DFT results

With r2SCAN, we obtain for a crystalline TaZr/amorphous Al2O3 stack, with 2 interfacial O atoms per nm² (remark: a learned potential made the glass; this method failed its lab check) an effective work function of 3.773 eV.
With r²SCAN+rVV10 with HSE06 band edges, we obtain for monolayer BiOI on Nb2CS2 (remark: this method failed a lab check: a barrier's change between two contacts, against spectra) a Schottky barrier Φ_p of 1.171 eV.
Calculations on the FeRh(110) (Pm-3m)/MgAl2O4(110) (Fd-3m) interface with r²SCAN+rVV10 yield a shortest nearest-neighbor distance across the interface of 1.85 angstrom and an interface dipole barrier of 0.43 eV.
With r2SCAN, we obtain for Zr3Co on amorphous HfO2 (remark: a learned potential made the glass) a vacuum work function of the separated metal slab of 3.383 eV and an unrelaxed work of adhesion of 3.506 J m-2.
With r²SCAN+rVV10, we obtain for the Al2O3(0001) (R-3c)/AlAs(111)A (F-43m) interface a W_sep of 1.43 J m-2, a shortest nearest-neighbor distance across the interface of 1.88 angstrom and an interface dipole barrier of -1.51 eV.
With r²SCAN+rVV10, we obtain for V(110) on MoC(10−11) (tungsten carbide structure) an interfacial distance of 1.75 angstrom.
Calculations on Ti5Si3(0001) contact on Si0.5Ge0.5(111) with Sn at the Ge or Si site of the interface (1.88×10¹⁴ atoms/cm²) with r2SCAN (remark: another sort of site lies lower; an idealized interface; this method failed its lab check) yield a ΔΦ_Bn (doped − undoped) of -0.05 eV.
With r²SCAN with HSE06 band edges, we obtain for an AlTa/amorphous SiO2 stack (remark: a learned potential made the glass; doubtful) a Schottky barrier Φ_p of 5.231 eV.
With r²SCAN+rVV10, we obtain for Ni(111) on W-ended W2B(001) (CuAl2 structure) an interfacial distance of 2.05 angstrom.
With r2SCAN, we obtain for a crystalline Zr3ScN4/amorphous ZrO2 stack, with 2 interfacial O atoms per nm² (remark: a learned potential made the glass; this method failed its lab check) an effective work function of 3.622 eV.
With a dielectric-dependent hybrid+SOC, we obtain for the junction between Y0.5La0.5InO3 and LaY0.25Sc0.75O3 on a (001) SrHfO3 substrate (remark: this method failed a lab check: barrier for electrons) a barrier height for electrons going from Y0.5La0.5InO3 to LaY0.25Sc0.75O3 of 1.390 eV.
Calculations on the LaRu2(110) (Fd-3m)/Ga2O3(01-12) (R-3c) interface with r²SCAN+rVV10 yield a shortest nearest-neighbor distance across the interface of 2.03 angstrom and an interface dipole barrier of -0.51 eV.